Calculated properties

Task: estimate the DFT-PBEsol result for Pb2SnS2Se [Imm2] (-2% uniaxial strain along [100]).
Answer: maximum distance from Pb to its first-shell neighbors 3.044 Å and ⟨ε⊥⟩ 0.654 %

Task: estimate the DFT-PBEsol result for lead zirconate titanate 50/50 [Pmm2] (-0.8% biaxial strain in the (001) plane).
Answer: maximum distance from Pb to its first-shell neighbors 2.885 Å and out-of-plane strain ε⊥ for the (001) orientation 1.377 %

Q: What does DFT-PBEsol give for Sn2PbBaS4 [C2/m] (+1% biaxial strain in the (010) plane)?
A: The maximum distance from Pb to its first-shell neighbors is 2.981 Å and the out-of-plane strain ε⊥ for the (010) orientation is -0.694 %.

Task: estimate the DFT-r2SCAN result for lead(II) tellurite [P21/m] (+1% uniaxial strain along [010]).
Answer: maximum distance from Pb to its first-shell neighbors 2.721 Å and ⟨ε⊥⟩ -0.325 %

Q: What does DFT-r2SCAN give for PbSnGe2 [Pmn21] (-1% biaxial strain in the (001) plane)?
A: The maximum distance from Pb to its first-shell neighbors is 2.733 Å and the out-of-plane strain ε⊥ for the (001) orientation is 0.917 %.

Task: estimate the DFT-PBE result for PbSnGeSi3N8 [Pm] (+1% biaxial strain in the (001) plane).
Answer: maximum distance from Pb to its first-shell neighbors 2.203 Å and out-of-plane strain ε⊥ for the (001) orientation -0.703 %

Q: What does DFT-PBEsol give for ZrPb2GeO6 [Amm2] (-1.2% biaxial strain in the (100) plane)?
A: The maximum distance from Pb to its first-shell neighbors is 2.668 Å and the out-of-plane strain ε⊥ for the (100) orientation is 0.946 %.

Q: What does DFT-PBE give for PbPdSr4 [Pmn21]?
A: The maximum distance from Pb to its first-shell neighbors is 3.860 Å.

Q: What does DFT-PBEsol give for PbBa [Cmcm] (+0.8% biaxial strain in the (001) plane)?
A: The maximum distance from Pb to its first-shell neighbors is 3.104 Å and the out-of-plane strain ε⊥ for the (001) orientation is -0.515 %.

Q: What does DFT-PBE give for a 2D form of Pb3GeSSe2Te (+1.5% uniaxial strain along a shortest lattice vector, other dimensions held) (remark: doubtful)?
A: The maximum distance from Pb to its first-shell neighbors is 3.213 Å.

Task: estimate the DFT-PBEsol result for PbHgSSe [Pmm2] (at 6 GPa).
Answer: maximum distance from Pb to its first-shell neighbors 2.849 Å and volumetric change -10.89 %

Task: estimate the DFT-PBEsol result for Ti2ZrPb3O9 [Pmm2] (+1.5% uniaxial strain along [100]).
Answer: maximum distance from Pb to its first-shell neighbors 2.911 Å and ⟨ε⊥⟩ -0.640 %